Calculated properties

bare C54-TiSi2(001), C atom (bonded to H and 2 C; one of 4 alike) of intact adsorbed RuCp2, coverage 0.64 per nm²; r²SCAN on r²SCAN+rVV10 geometries (remark: the thin slab distorts; the surface is metastable, as it has a lower form; partly dissociated, with a bond stretched by over 18%); Bader charge of C (ground state) -0.09 e; range of the initial-state C 1s shifts over the like atoms (highest less lowest) 0.07 eV
clean monoclinic HfO2(-111) slab, C atom (bonded to 2 O, and to O and Hf of the surface) of intact adsorbed CO2, adsorbed at an areal density of 0.76/nm²; r²SCAN on r²SCAN+rVV10 geometries; Bader charge of C (ground state) 2.29 e
quartz (SiO2) (space group P3221), zirconium-on-silicon substitution paired with a carbon-on-oxygen substitution, charge +2, atom: C with 1 O at 1.27 Å, 1 Si at 1.91 Å and 1 Zr at 2.24 Å, part of the defect; r2SCAN; Bader charge of C (ground state) -0.05 e
pristine Ir(111), C atom (in C2H6In; bonded to 3 H and In; one of 2 alike) of the adsorbed product of the step InMe3 → InMe2* + Me*, adsorbed at an areal density of 0.98/nm²; r²SCAN on r²SCAN+rVV10 geometries (remark: the product may have lower forms); Bader charge of C (ground state) -0.42 e; Bader charge of C (with the core hole, counting its charge) -1.21 e; adsorbate's gain of Bader electrons with the core hole (which overstates the charge transfer) 0.55
4H-SiC (space group P63mc), C on Si's site next to F on C's site, 4H polytype, charge +3, on the Si site with 4 C at 1.88 to 1.89 Å and the C site with 4 Si at 1.88 to 1.90 Å, atom: C with 3 C at 1.52 to 1.53 Å, part of the defect; r2SCAN; Bader charge of C (ground state) 0.01 e
0.5 ML O(3-fold hollow)/Mo(110)-(2×1), C atom (in CO; bonded to O, and to 2 Mo of the surface) of reacted tricarbonyl(1,3-cyclohexadiene)ruthenium (split into C8H8O2Ru (on Mo and O) and CO (on Mo)), adsorbed at an areal density of 0.89/nm²; r²SCAN on r²SCAN+rVV10 geometries (remark: other products may be lower); Bader charge of C (ground state) 0.64 e; Bader charge of C (with the core hole, counting its charge) -0.03 e; adsorbate's gain of Bader electrons with the core hole (which overstates the charge transfer) 1.10
pristine Cu(111), C atom (bonded to 3 H and Si; one of 2 alike) of intact adsorbed SiMe2(NMe2)2, adsorbed at an areal density of 1.14/nm²; r²SCAN on r²SCAN+rVV10 geometries (remark: the hole is probably overscreened in this small cell); Bader charge of C (with the core hole, counting its charge) -1.46 e; adsorbate's gain of Bader electrons with the core hole (which overstates the charge transfer) 0.43
CoSi2(111) without adsorbates, its outer trilayer consisting of one Co plane between two Si planes, C atom (bonded to H and 2 C; one of 2 alike) of intact adsorbed pyrrole, adsorbed at an areal density of 0.91/nm²; r²SCAN on r²SCAN+rVV10 geometries; Bader charge of C (ground state) 0.08 e; Bader charge of C (with the core hole, counting its charge) -1.24 e; adsorbate's gain of Bader electrons with the core hole (which overstates the charge transfer) 0.63; range of the initial-state C 1s shifts over the like atoms (highest less lowest) 0.30 eV
pristine Rh(111), C atom (bonded to H and 2 C, and to Rh of the surface; C-C 1.47 to 1.50 Å, C-surface Rh 2.09 Å) of intact adsorbed Ru(EtCp)2, adsorbed at an areal density of 1.01/nm²; r²SCAN on r²SCAN+rVV10 geometries (remark: partly dissociated, with a bond stretched by over 18%); Bader charge of C (ground state) -0.07 e; Bader charge of C (with the core hole, counting its charge) -1.07 e; adsorbate's gain of Bader electrons with the core hole (which overstates the charge transfer) 0.92
clean Si(100)-p(2×2) with buckled dimers, C atom (bonded to 3 H and N) of intact adsorbed HNEtMe, adsorbed at an areal density of 0.85/nm²; r²SCAN on r²SCAN+rVV10 geometries; Bader charge of C (ground state) 0.29 e; Bader charge of C (with the core hole, counting its charge) -0.81 e; adsorbate's gain of Bader electrons with the core hole (which overstates the charge transfer) 0.21
pristine Ru(0001), C atom (in C4H10NSi; bonded to 2 H, N and C; one of 2 alike) of reacted SiH3(NEt2) (split into C4H10NSi (on Ru) and 3 × H (on Ru)), adsorbed at an areal density of 0.99/nm²; r²SCAN on r²SCAN+rVV10 geometries (remark: other products may be lower); Bader charge of C (ground state) 0.31 e; Bader charge of C (with the core hole, counting its charge) -0.75 e; adsorbate's gain of Bader electrons with the core hole (which overstates the charge transfer) 0.63; range of the initial-state C 1s shifts over the like atoms (highest less lowest) 0.12 eV
pristine W(110), C atom (bonded to O and 2 C, and to W of the surface) of intact adsorbed acetylacetone (enol), adsorbed at an areal density of 0.88/nm²; r²SCAN on r²SCAN+rVV10 geometries; Bader charge of C (ground state) 0.31 e; Bader charge of C (with the core hole, counting its charge) -0.68 e; adsorbate's gain of Bader electrons with the core hole (which overstates the charge transfer) 0.82
gaseous triethoxoantimony (Sb(OEt)3), C atom (bonded to 2 H, O and C; one of 3 alike), single molecule in vacuum; r²SCAN on r²SCAN+rVV10 geometries; Bader charge of C (ground state) 0.51 e; Bader charge of C (with the core hole, counting its charge) -0.57 e; range of the initial-state C 1s shifts over the like atoms (highest less lowest) 0.24 eV
bare NiSi(010), in the setting Pnma, whose b is the shortest axis, C atom (bonded to 3 H and In; one of 2 alike) of intact adsorbed InMe3, coverage 0.89 per nm²; r²SCAN on r²SCAN+rVV10 geometries (remark: the thin slab distorts; the surface is metastable, as it has a lower form; partly dissociated, with a bond stretched by over 18%; at best metastable, as a reacted form is lower); Bader charge of C (ground state) -0.41 e; Bader charge of C (with the core hole, counting its charge) -1.19 e; adsorbate's gain of Bader electrons with the core hole (which overstates the charge transfer) 0.51
hydroxylated monoclinic ZrO2(-111) surface (4.5 bridging OH/nm²), C atom (in C9H24N3Zr; bonded to 2 H, N and C; one of 3 alike) of the adsorbed product of the step O-H* + Zr(NEtMe)4 → O-Zr(NEtMe)3* + HNEtMe, adsorbed at an areal density of 0.75/nm²; r²SCAN on r²SCAN+rVV10 geometries (remark: the product may have lower forms); Bader charge of C (ground state) 0.36 e; Bader charge of C (with the core hole, counting its charge) -0.70 e; adsorbate's gain of Bader electrons with the core hole (which overstates the charge transfer) 0.16; range of the initial-state C 1s shifts over the like atoms (highest less lowest) 0.36 eV